Within DFT-r2SCAN, Mg at the (11-24)[1-100] symmetric tilt grain boundary in hcp Ru (substituting for Ru, 3.1 solute atoms per nm²) is found to have a minimum Mg-Ru distance of 2.80 Å, a net Bader charge of the Mg solute atom of 1.59 e and a dilation normal to the GB plane relative to the clean GB of 0.10 Å.